Calculated properties

Q: What does r2SCAN give for the (100) surface of Ba2HgSbBi [Cmc21] (7.4 Å film)?
A: The mean distance to the nearest neighbour is 3.107 Å, the distance between the film's outermost nuclei is 6.624 Å and the shortest distance between two atoms is 2.732 Å.

Q: What does r2SCAN give for the (110) face of cubic Pd<sub>2</sub>AgSb [Fm-3m] (9.1 Å thick)?
A: The mean distance to the nearest neighbour is 2.736 Å, the distance between the film's outermost nuclei is 7.240 Å and the shortest distance between two atoms is 2.696 Å.

Q: What does HSE06 give for the (110) face of monoclinic Rb<sub>2</sub>VF<sub>2</sub>Cl<sub>4</sub> [C2/m] (11.2 Å thick)?
A: The mean distance to the nearest neighbour is 2.327 Å, the distance between the film's outermost nuclei is 8.941 Å and the shortest distance between two atoms is 1.769 Å.

Q: What does r2SCAN give for the (001) face of orthorhombic IrAl<sub>3</sub> [Cmcm] (12.7 Å thick)?
A: The mean distance to the nearest neighbour is 2.548 Å, the distance between the film's outermost nuclei is 12.06 Å and the shortest distance between two atoms is 2.526 Å.

Q: What does r2SCAN give for the (001) surface of Ba4InO [I41/a] (4.5 Å film)?
A: The mean distance to the nearest neighbour is 2.707 Å, the distance between the film's outermost nuclei is 2.635 Å and the shortest distance between two atoms is 2.559 Å.

Q: What does r2SCAN give for the (10-11) surface of Li2CaAg2P2 [R-3m] (7.3 Å film)?
A: The mean distance to the nearest neighbour is 2.547 Å, the distance between the film's outermost nuclei is 6.424 Å and the shortest distance between two atoms is 2.415 Å.

Task: estimate the r2SCAN result for the (010) face of monoclinic La<sub>2</sub>AgSi [P2<sub>1</sub>/m] (6.6 Å thick).
Answer: mean distance to the nearest neighbour 2.979 Å, distance between the film's outermost nuclei 4.753 Å and shortest distance between two atoms 2.679 Å

Task: estimate the HSE06+D3 result for a 2D form of monoclinic SnPtSSe<sub>3</sub> [Cm] (1 monolayer).
Answer: mean distance to the nearest neighbour 2.478 Å, height between the outermost atoms 2.876 Å, lattice constant a 3.707 Å and lattice constant b 6.398 Å

Task: estimate the r2SCAN result for the (10-10) face of trigonal Ba<sub>3</sub>FeSb<sub>2</sub>O<sub>6</sub> [P-3m1] (5.0 Å thick) (remark: not the ground state).
Answer: mean distance to the nearest neighbour 2.131 Å, distance between the film's outermost nuclei 4.053 Å and shortest distance between two atoms 1.859 Å

Task: estimate the r2SCAN result for the (11-20) face of hexagonal Nb<sub>4</sub>B<sub>2</sub>SnS [P-6m2] (6.6 Å thick).
Answer: mean distance to the nearest neighbour 2.321 Å, distance between the film's outermost nuclei 5.555 Å and shortest distance between two atoms 2.172 Å

Q: What does r2SCAN give for the (100) face of orthorhombic TaWMo<sub>2</sub> [Immm] (11.1 Å thick)?
A: The mean distance to the nearest neighbour is 2.636 Å, the distance between the film's outermost nuclei is 9.644 Å and the shortest distance between two atoms is 2.453 Å.

Q: What does PBEsol give for the (11-20) face of trigonal Sr<sub>2</sub>Ag<sub>2</sub>PBi [P3m1] (6.9 Å thick)?
A: The mean distance to the nearest neighbour is 2.762 Å, the distance between the film's outermost nuclei is 5.920 Å and the shortest distance between two atoms is 2.431 Å.

Q: What does r2SCAN give for the (101) face of tetragonal ScNi<sub>2</sub>Cu<sub>4</sub> [I4/mmm] (11.2 Å thick)?
A: The mean distance to the nearest neighbour is 2.404 Å, the distance between the film's outermost nuclei is 9.707 Å and the shortest distance between two atoms is 2.322 Å.

Q: What does r2SCAN give for the (110) face of monoclinic Co<sub>3</sub>In<sub>2</sub>O<sub>8</sub> [C2/m] (4.9 Å thick)?
A: The mean distance to the nearest neighbour is 1.861 Å, the distance between the film's outermost nuclei is 3.824 Å and the shortest distance between two atoms is 1.722 Å.

Task: estimate the r2SCAN result for the (110) face of tetragonal Hf<sub>2</sub>ZrNi [P4/mmm] (6.7 Å thick).
Answer: mean distance to the nearest neighbour 2.739 Å, distance between the film's outermost nuclei 4.388 Å and shortest distance between two atoms 2.611 Å

Q: What does r2SCAN give for the (11-20) face of rhombohedral Pt<sub>3</sub>Cu<sub>4</sub>Al [R3m] (4.1 Å thick)?
A: The mean distance to the nearest neighbour is 2.470 Å, the distance between the film's outermost nuclei is 3.047 Å and the shortest distance between two atoms is 2.323 Å.

Task: estimate the HSE06 result for the (100) face of tetragonal BeHg<sub>3</sub>S<sub>4</sub> [I-42m] (11.2 Å thick).
Answer: mean distance to the nearest neighbour 2.243 Å, distance between the film's outermost nuclei 11.56 Å and shortest distance between two atoms 2.038 Å

Task: estimate the PBEsol result for a slab cut parallel to the (001) plane of Zr<sub>4</sub>NbC<sub>4</sub> (thickness t ≈ 9 Å (ordered-cell indices), Si substitution at the outermost C sites).
Answer: mean distance to the nearest neighbour 2.307 Å, height between the outermost atoms 8.530 Å and distance from a replaced site to the nearest atom of the rest of the film 2.489 Å

Q: What does HSE06 give for the (010) face of monoclinic Bi<sub>3</sub>AsS<sub>3</sub> [P2<sub>1</sub>/m] (6.2 Å thick)?
A: The mean distance to the nearest neighbour is 2.607 Å, the distance between the film's outermost nuclei is 4.127 Å and the shortest distance between two atoms is 2.360 Å.

Task: estimate the PBEsol result for a slab cut parallel to the (010) plane of Mg<sub>2</sub>BN<sub>2</sub>Br (approx. thickness 10 Å, Ga instead of the outermost B).
Answer: mean distance to the nearest neighbour 1.837 Å, height between the outermost atoms 8.611 Å and distance from a replaced site to the nearest atom of the rest of the film 1.733 Å

Q: What does r2SCAN give for the (0001) face of rhombohedral ScFe<sub>6</sub>Ge<sub>4</sub> [R-3m] (13.1 Å thick) (remark: not the ground state)?
A: The mean distance to the nearest neighbour is 2.535 Å, the distance between the film's outermost nuclei is 12.27 Å and the shortest distance between two atoms is 2.483 Å.

Q: What does PBEsol give for the (010) face of fergusonite TbNbO<sub>4</sub> (11.0 Å thick)?
A: The mean distance to the nearest neighbour is 1.929 Å, the distance between the film's outermost nuclei is 10.13 Å and the shortest distance between two atoms is 1.830 Å.

Q: What does rVV10 give for a sheet of InSb3S2Te4 [P1] (1 layer)?
A: The mean distance to the nearest neighbour is 2.740 Å, the height between the outermost atoms is 7.661 Å, the lattice constant a is 4.251 Å and the lattice constant b is 7.297 Å.

Q: What does r2SCAN give for the (100) surface of MgZn2Al2 [I4/mmm] (5.8 Å film)?
A: The mean distance to the nearest neighbour is 2.538 Å, the distance between the film's outermost nuclei is 3.809 Å and the shortest distance between two atoms is 2.377 Å.